First-principles data

compound  space group  system  theory  remark  result
Sn$_2$Nb$_2$O$_7$(001)  C2/m  -  DFT-r2SCAN  -  surface energy γ 0.21 J/m^2
LiZn$_2$AlSe$_4$  I$\bar{4}$2m  -  DFT-r2SCAN  -  calculated bandgap 2.60 eV
Hf3Zr3O10Se2  Pc  -  r2SCAN+rVV10  -  atomic volume 12.7 Å3/atom
Hf$_2$ZrO$_6$(100)  Pca2$_1$  against: InP  DFT-r2SCAN  -  semilocal ionisation potential IP = E$_{vac}$ − E$_V$ 7.96 eV; semi-local DFT electron affinity (EA) 3.32 eV
MnTi2O4  Pnnm  (021) surface  DFT-r2SCAN  -  E$_{vac}$ − E$_F$ 3.53 eV
Na2Si7As6  P21/m  -  r2SCAN+rVV10  -  volumetric mass density 3.35 g/cm³; energy above the convex hull of competing phases 14 meV/atom; cohesive energy (E$_{coh}$) 3.85 eV atom⁻¹
Mg$_4$B$_6$O$_{13}$  I$\bar{4}$3m  -  HSE06 with spin-orbit coupling where it matters, over all directions  -  CBM effective mass 0.64 m_e
Co$_7$Ge  C2/m  -  DFT-r2SCAN  -  atomic volume 11.2 Å3/atom
ScPt5Ga2  I4/mmm  (001) surface  RPBE  -  RPBE molecular adsorption energy of H$_2$O -0.21 eV
Cd29In2Se24S8  P-42m  (201) surface  r2SCAN+rVV10  perhaps lowered by a distortion  surface energy γ 0.66 J/m^2
CaPtSc$_6$I$_{12}$  R$\bar{3}$  -  r2SCAN+rVV10  -  atomic volume 33.5 Å3/atom
Ca$_3$Ga$_2$As$_2$Te$_2$  R$\bar{3}$m  -  r2SCAN+rVV10  -  E$_f$ -1.22 eV atom⁻¹